[r²SCAN+rVV10] Ba4BiBr5 (P2/m): ΔEf = -2.17 eV per atom
[r²SCAN] Sr3MoO6 (R-3, #148): ΔEf = -2.85 eV per atom